Computed values

We ran r²SCAN on C4 P1 Zr6 (Cmcm, no. 63) and found that its absorptive part ε_2 of the interband dielectric function averaged from 800 to 2500 nm is 29. When Ir3 Zn7 (C2/m, no. 12) is calculated with r²SCAN, the width of the photon-energy range with hyperbolic dispersion is 0.00 eV and the absorptive part ε_2 of the interband dielectric function averaged from 800 to 2500 nm is 34. We ran r2SCAN+rVV10 on S1 Sn3 Te4 Y8 (R3̄m, no. 166) and found that its DOS(E_F) (with SOC) is 0.27 per eV per atom. We ran r2SCAN+U on Cl1 O12 U5 (Pmma, no. 51) and found that its principal EFG component V_zz at the Cl site is 5.43 ×10²¹ V/m², its EFG asymmetry (Cl) is 0.85, its absolute value of the nuclear quadrupole coupling constant of chlorine is 10.7 MHz and its Cl NQR frequency ν_NQR (highest line) is 5.97 MHz. When Ag2 F5 (C2/c, no. 15) is calculated with r²SCAN, the colour parameter L* is 62, the CIE 1976 a* coordinate is 4, the CIE b* is 4 and the CIELAB chroma C* is 6. We ran r²SCAN on Ti3TlN (Pm-3m) and found that its average Bader volume of Ti is 11.3 Å³, its average Bader volume of Tl is 28.5 Å³ and its average Bader volume of N is 12.1 Å³. We ran r²SCAN on La3Y7 (C2/m) and found that its La 5d PDOS at E_F (states/eV/La atom) is 0.90, its La 4f PDOS at E_F (states/eV/La atom) is 0.12 and its Y 4d PDOS at E_F (states/eV/Y atom) is 1.00. When Ge1 K1 Pu1 S3 (P2₁/m, no. 11) is calculated with r2SCAN+rVV10, the average electron effective mass is 1.90 m₀.